First-principles data

TiTaCN (R3m), boron substitutional on carbon (B_C), 1 in 7 by SevenNet-0 (machine-learned potential) -> energy of substitution 0.1 eV
thorium hexaboride (ThB6) (Pm-3m), lanthanum substitutional on thorium (La_Th), 1 in 4 by LDA+SOC (remark: doubtful) -> energy of substitution -0.6 eV
ordered Ga0.6Al0.4As (R3m), antimony substitutional on arsenic (Sb_As) (site 1 of 5), 1 in 20 by revPBE+D3(BJ) (remark: doubtful: it includes the strain energy of another functional's geometry) -> energy of substitution 0.7 eV
MoSnS4 (P-6m2), tantalum substitutional on tin (Ta_Sn), 1 in 4 by SevenNet-l3i5+D3(BJ) (machine-learned potential) -> energy of substitution -2.8 eV
ordered Sc0.8Ga0.2N (R-3m), indium substitutional on gallium (In_Ga), 1 in 4 by GGA-PBEsol -> energy of substitution 0.9 eV
Ti6Ni16Ge7 (Fm-3m), Hf substituting for Ti, 1 in 6 by r²SCAN (remark: doubtful: it includes the strain energy of another functional's geometry) -> energy of substitution -0.4 eV
ordered Mg0.5Zn0.5O (Pmc2_1), silver substitutional on magnesium (Ag_Mg), 1 in 8 by r²SCAN+D3(BJ)-ATM -> energy of substitution 6.8 eV
ordered MoS0.5Se1.5 (P3m1), iron substitutional on molybdenum (Fe_Mo) (next to 6 Se), 1 in 8 by LDA (remark: doubtful: it includes the strain energy of another functional's geometry) -> energy of substitution 2.3 eV